At the r2SCAN+rVV10 level, the reaction H2(g) + F* → H* + HF(g) (exchange with a surface group; the two bonds swap partners) at a surface Si atom on F-covered Si(111) (1.15 nm² cell) (remark: not checked against measurements) shows a forward reaction barrier from the adsorbed state of 2.15 eV, a transition state energy with respect to the isolated reactants of 2.13 eV and a reverse activation barrier measured from the adsorbed final state of 1.42 eV.
According to HSE06-D3(BJ)//r2SCAN+rVV10, the reaction O-SiH(NMe2)2* + H2O + H2O → O-SiH(NMe2)(OH)* + HNMe2 + H2O (co-reactant's ligand exchange; following O-H* + SiH(NMe2)3 → O-SiH(NMe2)2* + HNMe2; the grafted Si is bonded to one O of the surface) on α-cristobalite SiO2(101) with 4.9 single silanols per nm² (1.63 nm² cell) (remark: r2SCAN+rVV10 missed its lab check on barriers) has a forward reaction barrier from the adsorbed state of 1.06 eV, a transition state energy with respect to the isolated reactants of -0.24 eV, a reverse activation barrier measured from the adsorbed final state of 0.85 eV and an energetic span of the reaction path, desorption included (largest rise from any state to a later one) of 1.20 eV.